Simulation summary

Within GGA-PBE, a Pb-for-In substitution (site 4 of 7) in In7As2Sb5 (space group R3m) (Pb doping level: 4.76%) is found to have a calculated gap between filled and empty levels of 0.000 eV.